Calculations on K2CuGaCl6 (space group Fm-3m) with PBE+D4 (remark: doubtful) yield a density of states within about 0.2 eV of the Fermi level of 0.099 states/eV per atom. Calculations on AsAlO3 (space group R3m) (at 1.5 GPa) with DFT-PBE yield a mean electron effective mass of 0.73 electron masses. Calculations on ilmenite-type LiNbO3 (space group R-3) (-1.5% biaxial strain in the (0001) plane) with DFT-PBEsol yield an energy relative to the unstrained cell of 5.557 meV/atom and a mean in-plane stress, positive in tension of -5.022 GPa. Calculations on an ultrathin sheet of zirconium(IV) telluride (isotropic in-plane strain of +0.75%) with DFT-PBEsol yield a work function of 4.92 eV. With DFT (LDA), we obtain for an ultrathin sheet of ordered GeS₀.₅Se₀.₅ (isotropic in-plane strain of +1%) an electron affinity of 3.60 eV. Calculations on CeCuO₄Zn (space group I4mm) with DFT-r2SCAN yield a density of states within about 0.2 eV of the Fermi level of 0.130 states/eV per atom. With DFT-HSE06, we obtain for N₅Sc₄Y (space group I4/mmm) a theoretical band gap of 0.93 eV. Calculations on an ultrathin sheet of ordered WS₁.₅Se₀.₅ (uniaxial strain of +1% in the sheet plane, transverse to the shortest primitive vector) with optB88-vdW (remark: doubtful) yield an electron affinity of 3.71 eV.